Relaxed structures from a DFT study of In on P's site near the interface of Al2O3 on In-terminated InP(001)

They can include metastable forms and reference structures, such as a clean host or a free molecule. Learned potentials proposed many of the starting structures, and made any amorphous part.

A periodic cell (Al58H2In57O98P47, charge +3, net moment 1 μB), relaxed in r2SCAN:
262
Lattice="11.8136 0 0 0 11.8136 0 0.3338 0.4991 31.6408" pbc="T T T"
O 7.11 10.249 0.029
H 4.204 1.314 0.065
In 6.272 5.678 0.058
In 11.79 11.601 0.126
In 2.903 2.513 0.42
In 5.591 11.663 0.497
In 2.666 8.896 0.906
In 8.453 8.969 0.866
P 4.373 4.443 1.407
P 7.32 1.49 1.568
P 1.234 1.333 1.849
P 10.329 10.347 1.801
In 11.341 5.038 1.855
P 1.235 7.1 1.851
P 7.097 7.191 1.972
P 4.288 10.305 2.154
In 5.866 3.077 3.055
In 8.867 0.099 3.166
In 3.022 5.882 3.213
In 8.861 5.946 3.296
In 11.784 8.83 3.324
In 2.816 0.067 3.467
In 5.824 8.823 3.517
In 0.127 2.854 3.55
P 4.488 1.573 4.657
P 7.395 4.386 4.662
P 7.441 10.394 4.691
P 10.271 1.481 4.796
P 1.639 4.429 4.825
P 10.322 7.386 4.799
P 1.403 10.308 4.832
P 4.358 7.305 4.851
In 0.066 5.921 6.244
In 5.98 5.893 6.233
In 5.941 11.872 6.176
In 3.102 2.967 6.312
In 8.832 2.985 6.269
In 2.93 8.874 6.302
In 8.876 8.935 6.253
In 11.79 11.83 6.298
P 1.524 1.513 7.68
P 7.387 1.499 7.716
P 10.367 4.46 7.674
P 1.482 7.404 7.75
P 7.413 7.432 7.677
P 4.466 10.394 7.654
P 4.529 4.469 7.753
P 10.339 10.367 7.753
In 5.986 3.005 9.24
In 11.871 3.007 9.171
In 3.024 5.96 9.193
In 8.936 5.989 9.158
In 5.945 8.932 9.162
In 11.842 8.907 9.222
In 3.013 11.87 9.177
In 8.893 11.877 9.216
P 10.408 1.537 10.646
P 1.514 4.514 10.633
P 7.48 4.524 10.637
P 4.506 7.438 10.641
P 1.519 10.41 10.632
P 4.478 1.542 10.656
P 10.384 7.433 10.68
P 7.42 10.392 10.65
In 3.01 3.064 12.096
In 8.977 3.075 12.105
In 6.033 6.011 12.135
In 3.003 8.924 12.069
In 8.909 8.932 12.132
In 6.01 11.931 12.129
In 11.892 5.985 12.166
In 11.883 11.882 12.15
P 4.502 10.398 13.482
P 1.531 1.621 13.565
P 7.503 1.631 13.566
P 4.533 4.518 13.551
P 10.432 4.502 13.644
P 1.544 7.512 13.612
P 10.361 10.42 13.601
P 7.5 7.459 13.659
In 3.074 11.926 14.892
In 3.112 6.049 14.99
In 6.035 9.072 15.006
In 11.868 3.011 15.147
In 6.002 3.068 15.058
In 11.8 8.925 15.093
In 8.98 12.005 15.076
In 8.975 5.951 15.152
P 1.442 10.639 16.341
P 4.699 1.345 16.424
P 1.708 4.511 16.437
P 4.616 7.527 16.474
P 7.351 10.675 16.479
P 7.45 4.491 16.638
P 10.478 1.511 16.691
P 10.516 7.342 16.705
In 2.963 9.054 17.517
In 3.171 2.835 17.648
In 8.911 9.062 17.588
In 6.378 6.399 17.936
In 8.902 2.919 18.12
In 0.588 6.001 18.119
In 0.507 0.336 18.208
In 6.07 0.311 18.448
O 1.488 7.824 18.365
O 7.324 8.09 18.594
O 1.564 2.053 18.774
O 7.769 1.403 19.156
O 4.514 3.311 19.162
H 9.694 4.001 19.226
O 2.548 10.145 19.29
O 8.587 10.261 19.377
O 3.496 6.028 19.633
O 5.572 10.241 19.749
O 4.31 0.699 19.782
O 0.738 4.739 19.844
Al 1.144 8.75 19.804
Al 7.095 9.317 19.856
O 11.283 9.382 19.91
Al 4.677 4.83 19.975
O 6.166 5.814 19.971
O 11.573 11.812 20.107
Al 1.173 3.036 20.171
Al 3.89 10.849 20.253
Al 10.071 10.752 20.285
Al 4.4 2.251 20.752
O 11.944 7.241 20.752
O 11.458 2.558 20.917
Al 7.976 1.492 20.952
Al 3.188 6.878 21.08
O 2.39 8.401 21.072
O 6.266 2.215 21.171
O 2.625 3.035 21.202
O 9.555 0.582 21.307
Al 0.533 5.679 21.319
O 7.173 8.313 21.36
Al 6.254 6.766 21.5
Al 10.938 8.514 21.539
O 8.55 3.171 21.63
O 4.806 4.077 21.596
Al 11.417 0.884 21.696
O 9.579 9.768 21.697
Al 10.289 3.429 21.941
O 3.186 10.756 21.957
Al 6.735 3.75 22.106
O 2.191 5.749 22.096
O 4.605 6.999 22.128
O 10.94 5.065 22.244
O 7.38 12.093 22.251
O 4.296 1.275 22.412
O 1.258 1.028 22.523
O 6.978 5.514 22.543
Al 3.119 4.173 22.558
O 9.819 7.522 22.601
O 0.379 9.257 22.633
Al 2.202 9.356 22.554
Al 8.43 8.708 22.656
Al 5.986 1.192 22.847
Al 2.858 0.395 23.003
Al 9.02 11.591 23
O 10.884 11.66 23.202
O 10.978 2.593 23.352
O 6.642 2.775 23.601
Al 10.272 6.126 23.55
O 1.629 3.865 23.737
O 2.908 8.24 23.764
Al 1.086 2.182 23.892
O 4.156 4.866 23.861
Al 3.814 6.681 23.88
O 8.493 10.1 23.86
Al 11.827 10.414 23.947
O 7.543 7.816 24.011
Al 7.321 6.091 24.198
O 1.84 10.511 24.216
O 8.925 1.112 24.415
O 8.99 5.289 24.439
O 2.76 1.393 24.539
O 11.726 6.502 24.51
O 6.131 0.586 24.67
Al 1.18 5.242 24.815
Al 7.367 1.821 24.87
Al 10.356 2.034 24.884
O 5.254 6.902 24.894
Al 2.41 9.12 25.212
Al 8.116 9.077 25.236
O 12.01 1.589 25.338
O 10.982 9.721 25.337
Al 5.037 4.869 25.397
O 6.811 4.922 25.44
O 2.604 6.096 25.363
O 6.282 9.73 25.613
O 9.436 7.736 25.693
Al 11.368 7.909 25.801
Al 8.481 4.243 25.914
Al 3.689 1.664 26.022
O 10.185 3.446 26.019
Al 5.37 8.281 26.003
Al 5.989 11.4 26.118
O 4.625 3.221 26.157
O 1.239 8.473 26.339
O 7.807 2.591 26.364
O 1.018 4.457 26.422
O 3.724 8.893 26.354
O 8.545 9.87 26.787
O 4.495 12.067 26.801
Al 0.798 1.116 26.892
Al 10.243 10.557 26.858
Al 2.587 5.314 27.087
O 4.491 5.587 27.05
O 11.111 6.624 27.1
Al 9.361 6.758 27.135
O 0.336 11.294 27.074
O 2.371 1.735 27.243
Al 11.466 3.706 27.245
O 6.493 7.691 27.29
O 9.743 0.49 27.373
O 8.664 5.171 27.438
O 6.809 12.195 27.552
Al 2.625 8.253 27.733
Al 8.201 1.441 27.81
Al 4.766 3.905 27.895
O 11.668 2.112 28.047
O 1.906 6.621 28.114
Al 7.696 8.984 28.155
O 10.911 9.402 28.173
O 3.018 4.062 28.315
Al 5.487 6.572 28.328
Al 12.058 6.292 28.517
O 8.797 7.578 28.538
Al 0.496 10.366 28.523
Al 5.16 0.666 28.586
O 4.157 7.807 28.606
O 4.758 2.381 28.744
O 6.104 4.882 28.718
O 11.61 4.566 28.838
O 2.071 9.661 28.801
Al 2.913 2.28 28.889
O 8.242 2.918 28.942
Al 7.827 4.613 28.915
O 6.313 9.849 28.95
Al 10.575 0.946 29.042
O 3.43 12.236 29.347
O 8.722 9.848 29.445
Al 9.971 8.56 29.494
O 8.823 0.634 29.648
O 11.303 7.238 29.731
Al 5.181 8.746 29.703
O 11.74 11.574 29.712
Al 7.542 11.063 29.914
O 6.049 7.237 30.041
Al 2.917 10.727 29.999
O 6.155 12.24 30.06
O 1.851 2.754 30.317
Al 12.006 3.482 30.256
O 10.809 2.148 30.519
O 8.269 5.153 30.589
O 4.128 9.647 30.729
In 8.672 2.309 30.937
In 10.11 6.139 31.06
O 9.591 8.117 31.211
O 1.929 10.829 31.448
O 11.579 4.68 31.516

A periodic cell (Al58H2In57O98P47, charge +1, net moment 1 μB), relaxed in r2SCAN:
262
Lattice="11.8136 0 0 0 11.8136 0 0.3338 0.4991 31.6408" pbc="T T T"
H 4.368 1.467 0.06
In 10.977 6.535 0.168
O 7.815 10.891 0.222
In 2.934 2.687 0.44
In 0.322 11.57 0.394
In 5.819 0.097 0.455
In 11.262 3.766 0.521
In 8.675 9.208 1.042
In 2.929 8.888 1.118
P 4.472 4.556 1.469
P 7.411 1.728 1.677
P 1.241 7.264 1.833
P 7.314 7.273 1.845
P 1.488 1.368 1.995
P 4.609 10.407 2.083
P 10.527 10.531 2.066
In 5.939 3.25 3.134
In 8.912 0.264 3.238
In 11.689 3.051 3.22
In 2.956 5.886 3.16
In 9.082 5.922 3.233
In 3.079 0.081 3.476
In 5.992 8.796 3.47
In 0.116 8.922 3.455
P 4.59 1.69 4.717
P 1.501 4.445 4.684
P 7.455 4.568 4.718
P 7.492 10.464 4.707
P 10.339 1.629 4.828
P 4.373 7.372 4.767
P 10.377 7.479 4.828
P 1.579 10.423 4.889
In 6.007 0.137 6.198
In 3.029 3.072 6.209
In 0.1 5.984 6.211
In 5.97 6.005 6.23
In 11.861 0.137 6.253
In 8.869 3.111 6.269
In 3.035 8.927 6.316
In 8.932 9.022 6.258
P 1.548 1.619 7.698
P 7.437 1.6 7.733
P 4.487 4.547 7.707
P 10.397 4.567 7.708
P 1.525 7.472 7.738
P 7.424 7.536 7.686
P 4.521 10.481 7.692
P 10.401 10.479 7.737
In 8.937 0.151 9.206
In 5.966 3.096 9.192
In 11.883 3.098 9.18
In 3.036 6.031 9.192
In 8.934 6.079 9.157
In 5.979 9.016 9.19
In 11.874 8.989 9.188
In 3.026 11.955 9.168
P 7.453 4.61 10.632
P 1.522 10.5 10.641
P 4.48 1.635 10.655
P 10.418 1.63 10.671
P 1.522 4.602 10.656
P 4.509 7.52 10.655
P 10.401 7.528 10.67
P 7.453 10.489 10.666
In 6.004 0.201 12.115
In 3.007 3.14 12.103
In 8.953 3.161 12.098
In 2.988 8.995 12.07
In 8.929 9.012 12.13
In 6.012 6.081 12.151
In 11.881 6.072 12.165
In 11.884 11.969 12.166
P 4.479 10.487 13.477
P 1.512 1.726 13.597
P 7.474 1.722 13.57
P 4.498 4.599 13.587
P 10.411 4.591 13.645
P 1.53 7.586 13.631
P 10.363 10.495 13.623
P 7.51 7.53 13.653
In 3.058 12.02 14.898
In 3.026 6.076 15.044
In 6.013 9.13 14.964
In 8.937 0.257 15.057
In 5.964 3.137 15.076
In 11.786 8.984 15.121
In 11.859 3.147 15.179
In 8.973 6.034 15.174
P 4.626 7.554 16.436
P 1.426 10.714 16.351
P 4.635 1.449 16.459
P 7.287 10.75 16.454
P 7.441 4.548 16.643
P 1.577 4.671 16.587
P 10.411 1.612 16.662
P 10.497 7.422 16.746
In 3.002 9.113 17.429
In 8.833 9.116 17.527
In 3.053 2.924 17.666
In 6.35 6.426 17.948
In 0.366 0.419 18.154
In 8.855 2.976 18.157
O 1.502 7.957 18.333
In 6.04 0.359 18.442
In 0.488 6.167 18.42
O 7.3 8.117 18.591
O 1.496 2.034 18.802
O 7.739 1.434 19.163
O 4.435 3.342 19.162
H 9.631 4.019 19.3
O 2.65 10.19 19.269
O 8.587 10.278 19.332
O 3.333 6.011 19.654
Al 1.284 9.026 19.693
O 4.309 0.722 19.777
O 5.599 10.275 19.779
O 0.657 4.619 19.906
Al 7.107 9.326 19.879
O 11.386 9.378 19.926
Al 4.565 4.858 19.987
O 6.048 5.85 19.963
O 11.52 11.815 20.087
Al 1.088 2.947 20.242
Al 10.062 10.697 20.283
Al 3.939 10.883 20.292
O 11.72 6.998 20.61
Al 4.346 2.271 20.749
Al 7.921 1.482 20.963
O 11.387 2.503 21.062
Al 3.035 6.85 21.114
O 2.238 8.38 21.058
O 6.213 2.245 21.162
O 2.568 2.975 21.218
O 9.489 0.509 21.32
Al 0.401 5.542 21.376
O 7.117 8.29 21.365
Al 6.162 6.767 21.512
Al 10.936 8.386 21.455
O 4.71 4.081 21.596
O 9.554 9.596 21.574
Al 11.358 0.804 21.735
O 8.494 3.119 21.723
O 3.136 10.722 21.954
Al 6.664 3.753 22.133
O 2.066 5.701 22.131
O 4.494 6.945 22.109
Al 10.221 3.31 22.161
O 7.276 12.061 22.196
O 4.229 1.249 22.383
O 10.873 4.952 22.385
O 1.192 0.977 22.568
Al 3.041 4.123 22.572
O 6.876 5.515 22.561
O 9.818 7.444 22.597
Al 8.439 8.641 22.638
O 0.303 9.132 22.635
Al 2.125 9.324 22.567
Al 5.91 1.176 22.834
Al 2.806 0.368 23.014
Al 8.923 11.629 23.021
O 10.814 11.568 23.196
O 10.909 2.477 23.563
O 6.457 2.788 23.616
Al 10.174 6.082 23.615
O 1.584 3.782 23.733
O 2.872 8.196 23.73
O 8.515 10.069 23.815
Al 0.947 2.128 23.948
O 4.099 4.794 23.898
Al 3.797 6.636 23.922
Al 11.732 10.3 23.932
O 7.594 7.787 24.005
O 8.797 1.187 24.238
O 1.744 10.417 24.189
Al 7.126 6.118 24.256
O 8.874 5.279 24.476
O 6.097 0.565 24.62
O 2.755 1.243 24.586
O 11.646 6.441 24.562
Al 7.294 1.85 24.836
Al 1.13 5.197 24.772
O 5.3 6.964 24.788
Al 10.245 1.791 25.182
Al 2.346 9.044 25.187
Al 8.149 9.052 25.236
O 2.527 6.122 25.291
Al 4.997 4.52 25.381
O 6.717 4.843 25.441
O 10.945 9.672 25.376
O 12.038 1.565 25.458
O 6.333 9.664 25.532
O 9.406 7.703 25.753
Al 11.304 7.839 25.832
Al 8.463 4.248 25.93
Al 5.355 8.28 25.973
Al 6.108 11.328 26.033
Al 3.698 1.377 26.067
O 10.171 3.452 26.137
O 4.538 2.981 26.197
O 7.802 2.601 26.31
O 1.177 8.427 26.335
O 3.676 8.847 26.312
O 1.063 4.388 26.373
O 9.736 0.611 26.603
O 8.534 9.872 26.818
Al 10.242 10.631 26.835
O 4.597 11.823 26.776
O 4.414 5.396 26.911
Al 0.762 1.063 27.002
Al 2.566 5.333 27.001
O 11.026 6.565 27.17
Al 9.267 6.765 27.23
O 6.464 7.599 27.223
O 12.087 11.264 27.215
Al 11.501 3.732 27.282
O 2.428 1.404 27.366
O 6.984 12.13 27.418
O 8.528 5.187 27.472
Al 8.407 1.396 27.674
Al 2.561 8.22 27.698
Al 4.643 3.646 27.939
O 1.862 6.598 28.045
O 11.659 2.129 28.116
Al 5.442 6.422 28.193
Al 7.571 9.056 28.168
O 2.936 4.122 28.403
O 10.736 9.623 28.36
O 4.101 7.639 28.498
O 5.954 4.708 28.636
Al 12.037 6.334 28.562
O 8.749 7.659 28.594
O 5.95 9.868 28.598
Al 5.493 11.947 28.557
O 4.796 2.044 28.675
Al 0.409 10.434 28.732
O 8.248 2.82 28.917
Al 7.68 4.479 28.881
O 11.98 4.568 28.851
O 1.952 9.546 28.86
Al 3.182 1.432 28.987
O 9.294 0.606 29.226
O 3.811 11.661 29.388
Al 10.901 1.323 29.53
Al 5.15 8.605 29.549
Al 1.667 3.84 29.614
Al 9.899 8.617 29.582
O 8.395 9.765 29.628
O 11.369 7.381 29.72
O 6.108 7.152 29.869
O 11.967 11.765 29.935
O 6.524 12.159 30.032
O 2.15 2.205 30.137
Al 2.974 10.336 30.098
Al 8.122 11.39 30.112
O 7.984 4.88 30.597
O 4.142 9.228 30.794
O 10.745 2.467 30.89
In 8.669 2.88 31.056
O 1.732 4.513 31.232
O 10.18 8.73 31.332
O 2.099 10.685 31.55
In 6.667 6.21 31.635

A periodic cell (Al58H2In57O98P47, charge +1, net moment 1 μB), relaxed in r2SCAN:
262
Lattice="11.8136 0 0 0 11.8136 0 0.3338 0.4991 31.6408" pbc="T T T"
In 0.434 0.217 0.036
H 4.463 1.736 0.054
In 11.3 6.801 0.101
O 7.853 11.002 0.133
In 5.89 0.284 0.393
In 3.104 3.071 0.544
In 8.894 9.416 0.969
In 2.963 9.172 1.114
P 4.681 4.771 1.608
P 7.546 1.85 1.694
In 10.703 4.647 1.657
P 7.429 7.503 1.753
P 1.632 1.552 1.913
P 1.378 7.465 1.883
P 10.726 10.812 1.917
P 4.688 10.624 2.073
In 9.034 0.339 3.214
In 6.06 3.325 3.192
In 3.084 6.065 3.213
In 0.165 2.952 3.423
In 8.912 6.198 3.399
In 6.067 8.966 3.408
In 0.127 9.151 3.395
In 3.121 0.246 3.478
P 1.634 4.598 4.74
P 7.577 10.581 4.702
P 4.66 1.8 4.754
P 7.489 4.665 4.825
P 4.489 7.548 4.786
P 10.457 7.641 4.82
P 10.403 1.672 4.902
P 1.641 10.553 4.888
In 6.079 0.23 6.208
In 0.156 6.112 6.222
In 0.114 0.197 6.324
In 3.123 3.181 6.265
In 8.968 3.208 6.32
In 5.997 6.13 6.294
In 3.094 9.06 6.322
In 8.979 9.133 6.277
P 1.614 1.717 7.724
P 10.477 4.684 7.733
P 1.59 7.587 7.744
P 7.487 7.64 7.717
P 4.585 10.587 7.711
P 7.5 1.695 7.751
P 4.545 4.655 7.767
P 10.45 10.551 7.784
In 3.079 0.227 9.195
In 8.977 0.232 9.236
In 0.125 3.183 9.205
In 6.024 3.173 9.224
In 3.063 6.126 9.224
In 8.981 6.165 9.186
In 0.108 9.058 9.225
In 6.02 9.104 9.215
P 4.529 1.713 10.681
P 10.465 1.708 10.685
P 1.564 4.681 10.685
P 7.505 4.686 10.655
P 4.551 7.599 10.674
P 10.447 7.598 10.702
P 1.569 10.577 10.659
P 7.495 10.565 10.69
In 6.034 0.259 12.142
In 3.038 3.2 12.128
In 8.986 3.217 12.12
In 3.015 9.054 12.092
In 11.912 0.215 12.184
In 6.04 6.141 12.168
In 11.907 6.125 12.198
In 8.957 9.073 12.155
P 4.508 10.537 13.492
P 1.54 1.778 13.612
P 7.506 1.773 13.587
P 4.528 4.655 13.603
P 1.558 7.638 13.649
P 10.392 10.551 13.641
P 10.437 4.639 13.668
P 7.536 7.582 13.669
In 3.07 0.239 14.911
In 6.023 9.162 14.983
In 8.951 0.295 15.08
In 5.981 3.174 15.088
In 3.039 6.114 15.061
In 11.796 9.018 15.138
In 11.869 3.176 15.2
In 8.985 6.07 15.193
P 1.444 10.737 16.361
P 4.654 1.476 16.455
P 4.633 7.585 16.453
P 7.303 10.772 16.468
P 1.59 4.696 16.593
P 10.424 1.639 16.682
P 7.458 4.57 16.653
P 10.511 7.448 16.757
In 2.994 9.122 17.454
In 8.832 9.12 17.544
In 3.044 2.923 17.656
In 6.341 6.424 17.959
In 0.353 0.403 18.172
In 8.853 2.984 18.18
O 1.493 7.96 18.341
In 6.029 0.351 18.445
In 0.493 6.162 18.441
O 7.299 8.11 18.593
O 1.494 2.022 18.784
O 7.74 1.421 19.149
O 4.421 3.324 19.157
H 9.607 4.043 19.322
O 2.621 10.182 19.293
O 8.566 10.265 19.35
O 3.309 5.987 19.659
Al 1.263 9.012 19.715
O 4.29 0.693 19.761
O 5.577 10.246 19.78
O 0.649 4.593 19.902
Al 7.089 9.306 19.891
O 11.355 9.34 19.931
Al 4.545 4.836 19.989
O 6.022 5.835 19.963
O 11.504 11.778 20.096
Al 1.072 2.917 20.229
Al 10.045 10.666 20.299
Al 3.926 10.858 20.305
O 11.7 6.959 20.608
Al 4.33 2.244 20.735
Al 7.904 1.441 20.951
O 11.361 2.468 21.016
O 6.194 2.201 21.141
Al 3.016 6.818 21.126
O 2.223 8.35 21.068
O 2.547 2.936 21.212
O 9.47 0.472 21.322
Al 0.383 5.503 21.378
O 7.09 8.255 21.366
Al 6.139 6.732 21.525
Al 10.905 8.342 21.456
O 4.69 4.041 21.588
O 9.525 9.562 21.589
O 8.467 3.081 21.7
Al 11.321 0.784 21.754
O 3.126 10.673 21.974
Al 10.195 3.27 22.12
Al 6.637 3.702 22.124
O 2.047 5.662 22.133
O 4.471 6.902 22.125
O 7.245 11.993 22.151
O 4.213 1.207 22.351
O 10.847 4.906 22.373
O 1.171 0.922 22.537
Al 3.013 4.078 22.57
O 6.849 5.461 22.555
O 9.786 7.395 22.594
Al 8.406 8.592 22.643
O 0.279 9.081 22.62
Al 2.102 9.275 22.593
Al 5.892 1.115 22.807
Al 8.883 11.563 23.008
Al 2.792 12.156 22.978
O 10.776 11.506 23.206
O 10.886 2.384 23.487
O 6.425 2.724 23.597
Al 10.137 6.024 23.608
O 1.541 3.736 23.716
O 2.828 8.121 23.752
O 8.452 10.013 23.825
Al 0.934 2.07 23.92
O 4.068 4.729 23.898
Al 3.755 6.566 23.936
Al 11.691 10.226 23.93
O 7.547 7.717 23.992
O 8.744 1.156 24.181
O 1.695 10.331 24.216
Al 7.105 6.042 24.254
O 2.72 1.214 24.542
O 8.839 5.208 24.46
O 6.07 0.485 24.584
O 11.603 6.374 24.566
Al 7.246 1.786 24.825
Al 1.083 5.128 24.782
O 5.256 6.866 24.82
Al 10.211 1.708 25.116
Al 2.288 8.957 25.216
Al 8.08 8.971 25.239
O 2.495 6.025 25.313
O 10.87 9.549 25.331
O 11.997 1.487 25.397
Al 4.961 4.482 25.395
O 6.688 4.77 25.439
O 6.26 9.575 25.526
O 9.334 7.61 25.774
Al 11.243 7.752 25.847
Al 8.435 4.168 25.92
Al 3.645 1.332 26.038
Al 5.303 8.188 26.002
Al 6.043 11.25 26.003
O 10.131 3.366 26.085
O 4.51 2.922 26.186
O 7.752 2.526 26.308
O 3.621 8.734 26.34
O 1.001 4.297 26.367
O 1.117 8.332 26.361
O 9.673 0.504 26.497
O 4.529 11.763 26.722
O 8.454 9.784 26.822
Al 10.165 10.534 26.77
Al 0.704 0.952 26.933
Al 2.515 5.198 27.017
O 4.374 5.306 26.962
O 12.039 11.138 27.084
O 10.973 6.463 27.178
O 6.419 7.509 27.247
O 2.355 1.335 27.306
Al 11.448 3.614 27.273
Al 9.216 6.673 27.252
O 6.901 12.069 27.384
O 8.493 5.086 27.475
Al 8.363 1.291 27.614
Al 2.523 8.089 27.719
Al 4.605 3.577 27.943
O 11.547 1.987 28.019
O 1.82 6.47 28.055
Al 5.41 6.344 28.246
Al 7.505 8.953 28.186
O 10.685 9.489 28.258
O 2.865 3.939 28.375
O 4.056 7.543 28.546
Al 5.392 11.929 28.519
Al 11.99 6.193 28.558
O 8.709 7.568 28.623
O 5.897 9.784 28.597
Al 0.378 10.286 28.591
O 4.712 1.97 28.668
O 5.938 4.62 28.677
Al 3.057 1.407 28.948
O 8.297 2.721 28.941
Al 7.674 4.366 28.899
O 11.928 4.436 28.863
O 1.905 9.422 28.854
O 9.21 12.22 29.048
O 3.705 11.62 29.298
Al 10.816 1.078 29.369
Al 5.078 8.561 29.578
Al 9.869 8.573 29.557
Al 1.632 3.782 29.689
O 11.331 7.272 29.703
O 8.332 9.663 29.66
O 11.961 11.602 29.752
O 6.077 7.123 29.902
Al 8.029 11.318 30.039
O 6.432 12.091 30
O 1.912 2.052 30.101
Al 2.875 10.327 30.061
O 8.06 4.835 30.591
O 10.791 2.024 30.848
O 4.055 9.239 30.79
In 8.903 2.854 31.061
O 2.074 4.652 31.101
O 10.36 8.888 31.242
O 2.086 10.87 31.514
In 6.829 6.261 31.623
